HSE06 on r2SCAN geometries predicts that an In atom (bonded to 6 O; 3.37 Å from the defect) at an O vacancy (charge 0; the missing O was bonded to 2 In and 1 Ga; nearest metals Ga at 1.6 Å, In at 2.0 Å, In at 2.6 Å, In at 3.1 Å and In at 3.4 Å) in amorphous In-Ga oxide (In:Ga = 2:1) (remark: such values missed their lab check, which had only other elements; a learned potential made the glass) has an indium-115 quadrupolar coupling C_Q of -194 MHz.